Formula  Space group  System  Method  Remark  E_surf [J/m2]  measured
monoclinic ZrO₂  P2₁/c  (100) slab, 10.1 Å film  revPBE  doubtful: it includes the strain energy of another functional's geometry  1.33  ZrO2 (monoclinic, P21/c): mean surface energy 2.9 J/m² (surface enthalpy, hydrated surface, averaged over facets, calorimetry on nanoparticles)
monoclinic NbAsP  C2/m  (100) slab, 4.0 Å film  PET-OMAD-S (machine-learned potential)  -  2.08  -
TaMo4  Fmmm  (010) surface, 8.9 Å film  DFT (LDA)  -  3.12  -
monoclinic IrPtSi₂  P2₁/m  (001) slab, 18.3 Å film  MACE-MPA-0 (machine-learned potential)  -  1.65  -
Hf4CN3  C2/m  (010) surface, 6.5 Å film  PET-OMat-S (machine-learned potential)  -  2.57  -
Al2CO  P-6m2  (11-20) surface, 8.6 Å film  DFT-PBEsol  -  1.35  -
tetragonal SnSiO₄  P4̄2₁m  (100) slab, 4.5 Å film  rigid-ion Morse (force field)  -  1.30  -
Ni  Fm-3m  (111) surface, 10.0 Å film  WC  doubtful: it includes the strain energy of another functional's geometry  2.29  Ni (Fm-3m): mean surface energy 1.82 J/m²
TlAlPAs  P3m1  (11-20) surface, 4.1 Å film  optB88-vdW  doubtful: it includes the strain energy of another functional's geometry  0.54  -
trigonal AuInSn  P3m1  (112̄0) slab, 7.5 Å film  DFT-PBE  -  0.42  -
tetragonal MnAu₂  I4/mmm  (001) slab, 17.2 Å film  DFT-PBEsol  -  1.64  -
Mg2PtAg  P4/mmm  (110) surface, 6.6 Å film  MACE-MPA-0 (machine-learned potential)  -  0.95  -
orthorhombic MnCoPtNi  Pmm2  (110) slab, 8.5 Å film  DFT-PBEsol  -  2.05  -
tetragonal SrCo₂As₂  I4/mmm  (101) slab, 3.7 Å film  DFT (r2SCAN)  doubtful: it includes the strain energy of another functional's geometry  0.95  -
tetragonal IrPd₂NiGe₂  P4/nmm  (100) slab, 3.7 Å film  DFT-PBEsol  -  1.63  -
tetragonal MnSn₂  I4/mcm  (101) slab, 8.2 Å film  CHGNet 0.3.0 (machine-learned potential)  -  0.42  -
tetragonal RbAu₄In₂  I4/mcm  (101) slab, 12.1 Å film  DFT-PBEsol  -  0.69  -
rhombohedral Ba₄HgCdSn₂  R3̄m  (101̄0) slab, 5.2 Å film  r²SCAN+rVV10  -  0.65  -
tetragonal RuAl₂  I4/mmm  (100) slab, 15.6 Å film  PET-OMAD-S (machine-learned potential)  -  2.52  -
TiTaGe2Si2  C2  (100) surface, 4.3 Å film  PET-OMAD-S (machine-learned potential)  -  1.58  -
Ti4VCN4  Immm  (001) surface, 22.3 Å film  DFT-PBE  doubtful: it includes the strain energy of another functional's geometry  2.69  -
α-MoSi₂  I4/mmm  (001) slab, 11.7 Å film  DFT (LDA)  -  2.67  -
wurtzite InSb  -  (112̄0) slab, 9.2 Å film  DFT-PBE  doubtful: it includes the strain energy of another functional's geometry  0.29  -
tetragonal NbNO  I4₁md  (110) slab, 5.6 Å film  DFT-PBE  -  1.10  -